Computed values

We ran DFT-r2SCAN on Ca2Pt3O8 in C2/m and found that its average phonon frequency of the Ca atoms is 222 cm-1, its average phonon frequency of the Pt atoms is 199 cm-1 and its average phonon frequency of the O atoms is 479 cm-1.
When half-Heusler YNiBi is calculated with DFT-r2SCAN, the highest polar LO phonon frequency is 192 cm-1.
We ran DFT-r2SCAN on olivine-type Mg2GeS4 and found that its S rms displacement from equilibrium along a, ⟨u_a²⟩^(1/2), at 298 K is 0.096 Å, its root-mean-square displacement of sulfur atoms along b at 298 K is 0.097 Å and its root-mean-square displacement of sulfur along the c axis at 298 K is 0.088 Å.
When LaY(AsO4)2 in I-4 is calculated with DFT-r2SCAN, the lattice vibrational free energy at 50 K is 72 meV/atom, the lattice vibrational free energy at 100 K is 71 meV/atom, the lattice vibrational free energy at 200 K is 62 meV/atom, the lattice vibrational free energy at 298 K is 46 meV/atom, the lattice vibrational free energy at 600 K is -38 meV/atom and the lattice vibrational free energy at 1000 K is -204 meV/atom.